[rev-vdW-DF2] bare TiN(100), ordered monolayer of the thiol C6H5F9S (R-SH → RS* + ½ H2, R = 1H,1H,2H,2H-perfluorohexyl), 2.8 molecules per nm², 1 per cell (remark: this kind of calculation missed its lab check; such tilts were far too large): polar angle of the tail axis measured from the substrate normal = 52 °